- CaMnOS(100) (Cmc21, no. 36), slab thickness = 7.5 Å: DFT-r2SCAN (remark: not the ground state; doubtful: the cells may differ in a second way, such as a distortion that only some of them made, so their differences needn't come from the stated change) surface energy 0.72 J m-2
- CaAlSi (I41md), Sb substituting for Si, 1 in 10: r²SCAN+SOC average DOS within approximately ±0.4 eV of the Fermi level 0.305 states/eV per atom
- As2MnSc6 (P-62m, no. 189): r²SCAN+rVV10 average DOS within approximately ±0.4 eV of the Fermi level 0.765 states/eV per atom
- CaNi2Ga (P63/mmc), (10-10) surface, 10.6 Å film: vdW-DF-cx (remark: doubtful) average DOS within approximately ±0.2 eV of the Fermi level 0.796 states/eV per atom
- TiCoSi (P-62m), Cu substituting for Si (next to 6 Co and 3 Ti), 1 in 9: DFT-HSE06 average DOS within approximately ±0.4 eV of the Fermi level 0.381 states/eV per atom
- Ca2MgRh2 (P4/mbm), (100) surface, 10.4 Å film: DFT-r2SCAN WF 2.96 eV
- FeRh4Si2(0001) (R-3m, no. 166), slab thickness = 6.6 Å: DFT-HSE06 total magnetic moment per atom 0.82 Bohr magnetons per atom
- EuI2(010) (Pbca, no. 61), slab thickness = 14.8 Å: HSEsol valence band maximum below the vacuum level 6.24 eV
- Ca2NiAgC (P4/mmm), B substituting for C, 1 in 6: DFT-r2SCAN a-axis length 5.171 Å, length of lattice vector c 3.619 Å, average distance from the dopant site to its 2 nearest neighbors 1.882 Å, relative change in mean atomic volume 1.385 %
- MoZn3 (Pm-3m): DFT-HSE06 average DOS within approximately ±0.4 eV of the Fermi level 0.173 states/eV per atom
- YSc2 (P-3m1): DFT-PBEsol average DOS within approximately ±0.4 eV of the Fermi level 1.657 states/eV per atom
- Cs2SeF2Cl4 (I4/mmm), Sb substituting for Se, 1 in 4: AM05 net spin magnetic moment per cell 1 μ_B, maximum atom-resolved spin moment 0.228 μ_B
- Cl6K2Pu(110) (C2/m, no. 12), slab thickness = 5.9 Å: DFT-PBEsol total magnetic moment per atom 0.44 Bohr magnetons per atom
- BaGePd(001) (P213, no. 198), slab thickness = 10.1 Å: DFT-r2SCAN surface energy 0.92 J m-2
- CdCl2-type CdBr2 (R-3m), sheet, 2 layers: DFT (LDA) conduction band minimum below the vacuum level 4.57 eV
- CoInTi2(100) (C2/m, no. 12), slab thickness = 6.2 Å: DFT-r2SCAN surface energy 1.72 J m-2